Calculated properties

With PET-OMat-S (machine-learned potential), we obtain for NiTiO3 in R32 (ordering with R32 symmetry, 75% of pairs unlike) a configurational energy relative to the ordered R-3 structure containing 25% unlike pairs of 45.36 meV/atom. Calculations on MgTiO3 in R32 (R32 order with 75% unlike pairs) with DFT (PBEsol) yield a configurational energy relative to the ordered R-3 structure containing 25% unlike pairs of 55.65 meV/atom.